Computed values

Rh3Ni4 [#12] by DFT-PBEsol → volume per atom 12 Å^3/atom